| formula | space group | system | experimental value | theory | result |
|---|---|---|---|---|---|
| gamma-trigermanium tetranitride | - | In$_\text{Ge}$ (4-fold site), 16.7% In | - | PBEsol | unit-cell edge length a 8.420 Å; ⟨d⟩ from the doped site to its 4 NNs 2.049 Å; volume change per atom 7.112 % |
| L10 FeNi | - | (1 1 0) slab, 10.5 Å film | - | WC | magnetization M 1.67 Bohr magnetons per atom |
| Ga$_3$NP$_2$ | P3m1 | As$_\text{N}$, 1 in 4 | - | LDA | ΔE$_{sub}$ -0.49 eV |
| ReSTe | I$\bar{4}$m2 | neutral V$_\text{Te}$, 24-atom cell | - | PBE | average outward movement of the atoms coordinating the defect site 0.050 Å; largest displacement of a host atom 0.089 Å |
| ordered Ta$_{0.25}$Nb$_{0.75}$O$_2$ | Cmmm | - | - | MACE-MPA-0 (machine-learned potential) | formation energy per atom -2.65 eV/atom |
| ordered BiSbSe$_{0.5}$Te$_{2.5}$ | Pm | - | - | r2SCAN+D3(BJ) | electron effective mass 0.16 m₀ |
| hexagonal close-packed zinc metal | - | (10$\bar{1}$0) slab, 13.7 Å film | Zn (P63/mmc): mean surface energy = 0.83 J/m² (at melting point) | PBE+D3 | surface energy 1.07 J/m^2 |
| W | Im-3m | - | - | WC | electronic DOS in a window of about ±0.2 eV centered on the Fermi energy 0.467 states/eV per atom; avg. Fermi velocity v$_F$ 8.270 10⁵ m/s |
| intermetallic PdCu$_5$ | C2/m | (1 0 0) slab, 19.0 Å film | - | PBEsol | electronic DOS in a window of about ±0.2 eV centered on the Fermi energy 0.361 states/eV per atom |
| intermetallic CuFe | R$\bar{3}$m | (11$\bar{2}$0) slab, 4.9 Å film | - | PBEsol | magnetization M 1.38 Bohr magnetons per atom |
| NbWTe2Se2 | - | sheet | - | PBEsol | work function 4.99 eV |
| MnNi3Ti2O8 | R-3m | - | - | PBEsol | density 5.224 g/cm3; avg. NN distance r$_{NN}$ 1.906 Å; unit-cell edge length a 5.927 Å; unit cell dimension c 14.25 Å; average bond length from Ni to its 6 closest atoms 2.050 Å; average bond length from Mn to its 6 closest atoms 2.082 Å |